Computed values

An O atom (bonded to 1 In and 2 Ga at 1.89 to 2.14 Å) in melt-quenched amorphous InGaZnO4 (quench rate 270 K/ps) (defect-free, quenched sample 6) was studied in HSE06 on r2SCAN geometries (remark: such values missed their lab check; a learned potential made the glass), where its ¹⁷O QCC (C_Q) equals 5.61 MHz.

Within HSE06 on r2SCAN geometries, an O atom (bonded to 3 Ga; to 1 In and 3 Ga without the defect; 3.42 Å from the defect) at interstitial H (charge -1; as H on metal; nearest metals Zn at 1.7 Å, Zn at 1.7 Å, Ga at 2.5 Å, Zn at 3.0 Å and Ga at 3.2 Å) in amorphous In-Ga-Zn oxide (In:Ga:Zn = 1:1:2) (remark: such values missed their lab check; a learned potential made the glass; usually not the lowest form at this charge) is found to have a ¹⁷O QCC (C_Q) of -3.64 MHz.